DFT results

[RPBE on rescaled r2SCAN geometries] additional F atom in a-Ti₃₅Si₂₂N₄₃, in one cell, at the highest saddle of the easiest endless path, with nearby atoms Si 1.76, Ti 1.98, N 2.30 Å away, without zero-point energy (remark: not checked against measurements; for H in metallic glasses such barriers are mostly above the measured ones; a learned potential made the glass): Ea for permeation from F₂(g) per atom = -1.52 eV
[ωB97M-V/SMD//B3LYP-D4] oxidation of the Si–Ge bond in SiGe (modeled as the cluster SiH₂(GeH₃)-GeH₃) by H₂O₂ together with H₃O⁺ in water, 3 additional explicit water molecules, 1 M preassociated etchant, single-step oxidation (remark: this method missed its lab check; the change with temperature is unreliable; ωB97M-V's barriers for Ge and SiGe are far above those from measured etch rates): overall free-energy barrier ΔG‡ (80 °C, largest climb from the reactants or any earlier minimum) = 141.0 kJ/mol, base-10 logarithm of the per-bond Eyring rate in s⁻¹ at 80 °C and a pre-associated etchant concentration of 1 mol L⁻¹ = -8.0
[PBEsol on HSE06 geometries] 4H-SiC [P6₃mc], complex of a substitutional Ti impurity at the Si site and a Si vacancy, 4H polytype, charge -3, spin 1/2, on the hexagonal site of Si and the quasi-cubic site of Si, about C1 symmetry, nucleus: Si with 4 C at 1.83 to 1.91 Å, 1.83 Å from the atom with the most spin, the lower in isotropic coupling's size of 2 such (remark: the isotropic part lacks core polarization): Fermi-contact hyperfine coupling a for silicon-29 = 20.6 MHz, anisotropic part b of the silicon-29 hyperfine interaction (where A∥ = a + 2b) = 0.56 MHz
[HSE06 on r2SCAN geometries] amorphous In-Ga-Zn-O (In:Ga:Zn = 4:1:1), O atom (bonded to 3 In and 1 Ga; 3.22 Å from the defect) at an O vacancy (charge 0; the missing O was bonded to 3 In and 1 Zn; nearest metals In at 1.7 Å, In at 2.1 Å, Zn at 2.3 Å, In at 2.4 Å and Zn at 3.3 Å) (remark: such values missed their lab check; a learned potential made the glass; it may ionize in a larger cell): NQCC C_Q for ¹⁷O = 1.92 MHz
[r2SCAN+rVV10//rev-vdW-DF2] reaction CHNH₂* → CNH₂* + H* on Ru/Si-terminated CsCl-type RuSi(110) (remark: the same calculation in rev-vdW-DF2 missed its lab check): reaction barrier measured from the adsorbed reactant = 0.37 eV
[transition-state theory on r2SCAN+rVV10] amorphous Al₂O₃ with 7.2×10¹⁴ OH/cm², reaction C6H6N* + H2 → aniline + H* at a full inhibitor layer of aniline (bound by aniline + OH* → C6H6N* + H2O; 4.5 per nm²), 1.11 nm² supercell, gas pressure 10 Pa (remark: this method missed its lab check on layers' densities and losses; one patch of a glass that a learned potential made; the loss may only thin the layer; the slab has a lower form): lg(r_net / s⁻¹) per site, competing pathways excluded, T = 150 °C = -17.8, lg(r_net / s⁻¹) per site, competing pathways excluded, T = 250 °C = -13.8, lg(r_net / s⁻¹) per site, competing pathways excluded, T = 350 °C = -11.2, lg(r_net / s⁻¹) per site, competing pathways excluded, T = 450 °C = -9.2
[ωB97X-D3(BJ)] gaseous RuI(CO)4⁺, singlet, cation of: tetracarbonyliodoruthenium: largest carbon–ruthenium–iodine bond angle = 160 degrees
[HSE06-D3(BJ)//r2SCAN+rVV10] Si(110):H (1 H per top Si), etch step (*Si)(*SiH)2SiF + F2(g) → (*Si)(*SiH)SiF2 + *SiHF (F2 breaking the Si-Si chain bond), cell area 1.25 nm² (remark: its k-points omit Γ, so the gap may be too wide; the molecule's second half may instead land elsewhere or escape): calculated band gap of the thin slab with adsorbed products, including surface states = 2.49 eV